Simulation summary

Q: What does PBE give for Li3Be2B4 in C2/m?
A: The volume is 9.7 Å³ per atom.

Task: estimate the r2SCAN result for TlCrTe₂ in P-3m1, trigonal.
Answer: net magnetic moment 0.76 μB per atom

Q: What does r2SCAN+U give for Na₁₁Ni₄Te₃O₁₉ in P1, triclinic?
A: The volume is 11.5 Å³ per atom.

Task: estimate the r2SCAN result for K₃Bi₅O₁₂ in Pm, monoclinic.
Answer: volume 15.3 Å³ per atom